DFT results

Formula & Space group & Case & Method & Theoretical bandgap energy [eV] \\
\hline
lead zirconate titanate 50/50 (Pb₂ZrTiO₆) & I4mm & biaxial ε∥ = +1.5%, (001) plane & GLLB-SC & 4.0 \\
WMoSe₂Te₂ & P6̄m2 & - & revPBE & 0.7 \\